First-principles data

Formula, Space group, System, Method, Remark, Result
Ga4HgSb4Te, R3m, mobile electrons, r2SCAN + SOC, "The undoped crystal's own electrons and holes change the coefficient by 10 μV/K or more up to 10¹⁸ per cm³ at 600 K and up to 10¹⁹ at 900 K, and the second set's often at heavier doping and lower temperature too. Those values hang on the gap, and on giving electrons and holes the same relaxation time. r2SCAN usually makes a gap too narrow. HSE06 gives these bands a gap of 0.34 eV", Seebeck coefficient at 600 K (doping 1e+18 per cm³) -135 μV/K; Seebeck coefficient at 600 K (doping 1e+19 per cm³) -182 μV/K; Seebeck coefficient at 600 K (doping 1e+20 per cm³) -128 μV/K
Mo2HfO8, P-3m1, mobile electrons, HSE06 + SOC, -, Seebeck coefficient at 600 K (doping 1e+18 per cm³) -659 μV/K; Seebeck coefficient at 600 K (doping 1e+19 per cm³) -461 μV/K; Seebeck coefficient at 600 K (doping 1e+20 per cm³) -271 μV/K; Seebeck coefficient at 600 K (doping 1e+21 per cm³) -113 μV/K